First-principles data

According to r2SCAN, dicalcium nitride hydride (P$\bar{6}$m2, No. 187) (under 6 GPa) has an average electron effective mass of 3.41 m₀. At the r2SCAN level, MgSnAs$_{2}$ (R3m, No. 160) shows a V/N of 27.7 Å^3/atom. According to PBE, Y$_{3}$ReO$_{8}$ (Cmcm, No. 63) has a ΔH$_{f}$ of -2.83 eV atom⁻¹. At the PBE+D3(BJ) level, Mo2S3Se (P21/m) (+1.5% uniaxial strain along [010], other dimensions held) (remark: doubtful) shows an average electron effective mass of 0.90 m₀.